Formula & System & Functional & Remark & Result \\
\hline
a-Al2O3 slab with 7.2 surface OH per nm² & reaction C3H9OSi* + H2 → C3H10OSi + H* at a full inhibitor layer of hexamethyldisilazane (bound by SiMe3(NHSiMe3) + H* → SiC3H9* + SiC3H11N; 2.7 per nm²), 1.11 nm² cell, gas at 10 Pa & transition-state theory on rev-vdW-DF2//r2SCAN+rVV10 & r2SCAN+rVV10 missed its lab check on layers' densities and losses; one patch of a glass that a learned potential made; the slab has a lower form & log10 of net reaction events per site per second at 150 °C, disregarding competing reactions -17.9; log10 of net reaction events per site per second at 250 °C, disregarding competing reactions -13.8; log10 of net reaction events per site per second at 350 °C, disregarding competing reactions -11.2; log10 of net reaction events per site per second at 450 °C, disregarding competing reactions -9.3 \\
bare TiN(100) slab & reaction [C4H7O]* + Ru(PhEt)(Et-chd) → [C4H7O]Ru(PhEt)* + Et-chd (Ru(PhEt)(Et-chd) = (1-ethyl-1,4-cyclohexadiene)(ethylbenzene)ruthenium) at a full inhibitor layer of butanal (bound by butanal → C4H7O* + ½ H2; 5.6 per nm²), 1.78 nm² cell, gas at 10 Pa & transition-state theory on r2SCAN+rVV10 & not checked against measurements; from a constrained structure, not a true saddle; its electronic state is in doubt; the final products' energy is unknown; with estimated vibrations & log10 of net reaction events per site per second at 150 °C, disregarding competing reactions -55.1; log10 of net reaction events per site per second at 250 °C, disregarding competing reactions -44.9; log10 of net reaction events per site per second at 350 °C, disregarding competing reactions -37.9 \\
methylated amorphous SiO2 as a model for SiOCH, with 2.8 Si–CH3 nm⁻² and 1.4 OH nm⁻² & reaction CH3O3S* + H2 → MeSO3H + H* at a full inhibitor layer of methanesulfonic acid (bound by MeSO3H + OH* → CH3SO3* + H2O; 0.7 per nm²), 1.45 nm² cell, gas at 10 Pa & transition-state theory on rev-vdW-DF2//r2SCAN+rVV10 & r2SCAN+rVV10 missed its lab check on layers' densities and losses; one patch of a glass that a learned potential made; the slab may have a lower form & log10 of net reaction events per site per second at 150 °C, disregarding competing reactions -18.6; log10 of net reaction events per site per second at 250 °C, disregarding competing reactions -14.7; log10 of net reaction events per site per second at 350 °C, disregarding competing reactions -12.0; log10 of net reaction events per site per second at 450 °C, disregarding competing reactions -10.1 \\
bare Cu(111) & reaction [C8H17S]* + Ru(EtCp)2 → EtCp* + [C8H17S]Ru(EtCp) (Ru(EtCp)2 = bis(ethylcyclopentadienyl)ruthenium) at a full inhibitor layer of 1-octanethiol (bound by OctSH → C8H17S* + ½ H2; 6.1 per nm²), less one molecule per cell,, 1.48 nm² cell, gas at 10 Pa & transition-state theory on optB88-vdW//r2SCAN+rVV10 & not checked against measurements; a higher saddle may lie on the way; an inhibitor lifts off the surface, over an unknown barrier; from a constrained structure, not a true saddle; includes a rearrangement of the surface; the top may be a constrained point on the way into the layer; with estimated vibrations & log10 of net reaction events per site per second at 150 °C, disregarding competing reactions -37.0; log10 of net reaction events per site per second at 250 °C, disregarding competing reactions -29.1; log10 of net reaction events per site per second at 350 °C, disregarding competing reactions -23.6 \\
Ru(0001), with a quarter layer of O in hcp hollows (2×2) & reaction SiMe3(NMe2) → SiMe3* + NMe2* (SiMe3(NMe2) = (dimethylamino)trimethylsilane), 1.01 nm² cell, gas at 10 Pa & transition-state theory on optB88-vdW//r2SCAN+rVV10 & r2SCAN+rVV10 missed its lab check on sticking probabilities; a higher saddle may lie on the way; with estimated vibrations & log10 of net reaction events per site per second at 150 °C, disregarding competing reactions 0.9; log10 of net reaction events per site per second at 250 °C, disregarding competing reactions 0.1; log10 of net reaction events per site per second at 350 °C, disregarding competing reactions -0.4; log10 of net reaction events per site per second at 450 °C, disregarding competing reactions -1.0 \\
bare W(110) & reaction SiH(NMe2)3 → Si(NMe2)3* + H* (SiH(NMe2)3 = tris(dimethylamino)silane) at a full inhibitor layer of (dimethylamino)trimethylsilane (bound by SiMe3(NMe2) → SiC5H14N* + ½ H2; 2.0 per nm²), 1.48 nm² cell, gas at 10 Pa & transition-state theory on optB88-vdW//r2SCAN+rVV10 & not checked against measurements; a product has no bond to the surface, and might desorb; from a constrained structure, not a true saddle; other bonds change too; with estimated vibrations & log10 of net reaction events per site per second at 150 °C, disregarding competing reactions -16.1; log10 of net reaction events per site per second at 250 °C, disregarding competing reactions -13.8; log10 of net reaction events per site per second at 350 °C, disregarding competing reactions -12.2 \\
a-HfO2 slab with 6.7 surface OH per nm² & reaction O-H* + HfCp2Cl2 → O-Hf(C5H5)2Cl* + HCl (HfCp2Cl2 = dichlorobis(cyclopentadienyl)hafnium) at a full inhibitor layer of bis(dimethylamino)dimethylsilane (bound by SiMe2(NMe2)2 + H* → SiC4H12N* + C2H7N; 1.7 per nm²), less one molecule per cell,, 1.19 nm² cell, gas at 10 Pa & transition-state theory on r2SCAN+rVV10 & not checked against measurements; from a constrained structure, not a true saddle; one patch of a glass that a learned potential made; with estimated vibrations & log10 of net reaction events per site per second at 150 °C, disregarding competing reactions -2.8; log10 of net reaction events per site per second at 250 °C, disregarding competing reactions -1.7; log10 of net reaction events per site per second at 350 °C, disregarding competing reactions -1.5 \\
a-Si3N4 with 4.3 NH2/nm² and 4.3 NH/nm² & reaction N-H* + HfCp(NMe2)3 → N-Hf(C5H5)(NMe2)2* + HNMe2 (HfCp(NMe2)3 = (cyclopentadienyl)tris(dimethylamido)hafnium) at a full inhibitor layer of acetic acid (bound by AcOH + NH2* → C2H3O2* + NH3; 4.3 per nm²), 1.16 nm² cell, gas at 10 Pa & transition-state theory on rev-vdW-DF2//r2SCAN+rVV10 & not checked against measurements; a spectator ligand has slipped on or left its metal; from a constrained structure, not a true saddle; its edge-sharing tetrahedra may be unusually reactive; one patch of a glass that a learned potential made; the slab has a lower form; with estimated vibrations & log10 of net reaction events per site per second at 150 °C, disregarding competing reactions -25.1; log10 of net reaction events per site per second at 250 °C, disregarding competing reactions -21.1; log10 of net reaction events per site per second at 350 °C, disregarding competing reactions -18.4 \\
a-MoO3 surface (4.1 OH nm⁻²) representing the native oxide of molybdenum & reaction O-[C3H9Si]* + Hf(NMe2)4 → O-Hf(NMe2)3* + [C3H9Si]NMe2 (Hf(NMe2)4 = tetrakis(dimethylamido)hafnium) at a full inhibitor layer of (dimethylamino)trimethylsilane (bound by SiMe3(NMe2) + H* → SiC3H9* + C2H7N; 2.7 per nm²), less one molecule per cell,, 1.46 nm² cell, gas at 10 Pa & transition-state theory on HSE06-D3(BJ)//r2SCAN+rVV10 & not checked against measurements; a structure isn't fully relaxed; from a constrained structure, not a true saddle; its electronic state is in doubt; may be too low, as electrons probably enter the slab's coarsely sampled conduction band; one patch of a glass that a learned potential made; with estimated vibrations & log10 of net reaction events per site per second at 150 °C, disregarding competing reactions -24.6; log10 of net reaction events per site per second at 250 °C, disregarding competing reactions -20.6; log10 of net reaction events per site per second at 350 °C, disregarding competing reactions -17.8 \\
a-TiO2 slab with 4.1 surface OH per nm² & reaction O-H* + Ru(EtCp)(NC4H4) → O-Ru(NC4H4)* + EtCpH (Ru(EtCp)(NC4H4) = (ethylcyclopentadienyl)(pyrrolyl)ruthenium), 1.46 nm² cell, gas at 10 Pa & transition-state theory on optB88-vdW//r2SCAN+rVV10 & r2SCAN+rVV10 missed its lab check on sticking probabilities; one patch of a glass that a learned potential made; other bonds change too; the product can fall back, so it assumes a further step that takes 1 s; the saddle may be that of another motion; with estimated vibrations & log10 of net reaction events per site per second at 150 °C, disregarding competing reactions -18.7; log10 of net reaction events per site per second at 250 °C, disregarding competing reactions -15.1; log10 of net reaction events per site per second at 350 °C, disregarding competing reactions -13.5; log10 of net reaction events per site per second at 450 °C, disregarding competing reactions -13.7 \\
Cu2O(100) with 5.6 bridging OH per 100 Å² (model for the native oxide on copper) & reaction O-H* + Ru(tmm)(CO)3 → O-Ru(CO)3(tmm·H)* (Ru(tmm)(CO)3 = tricarbonyl(trimethylenemethane)ruthenium) at a full inhibitor layer of acetylacetone (enol) (bound by Hacac + OH* → C5H7O2* + H2O; 2.8 per nm²), less one molecule per cell,, 1.43 nm² cell, gas at 10 Pa & transition-state theory on optB88-vdW//r2SCAN+rVV10 & not checked against measurements; the product can fall back, so it assumes a further step that takes 1 s; with estimated vibrations & log10 of net reaction events per site per second at 150 °C, disregarding competing reactions -12.0; log10 of net reaction events per site per second at 250 °C, disregarding competing reactions -12.4; log10 of net reaction events per site per second at 350 °C, disregarding competing reactions -12.6 \\